DFT results

tetragonal Cs2AgCuBr6 (I4/mmm), +2% (001) biaxial strain | vdW-DF-cx | volume: 30.7 Å³ per atom
TiPd2CoSi4 (Pm) | DFT (r2SCAN) | volume: 13.9 Å³ per atom
rhombohedral Mn2PdNiSb2 (R3m), +1% (0001) biaxial strain | DFT (r2SCAN) | D(E) averaged from about 0.2 eV below to about 0.2 eV above EF: 0.301 states/eV per atom | spin polarization P close to the Fermi level: 42.53 % | maximum spin magnetic moment on a single atom: 4.055 μB
Ta2NbW5 (Fmmm) | hybrid DFT (HSE06) | calculated E_gap: 0.00 eV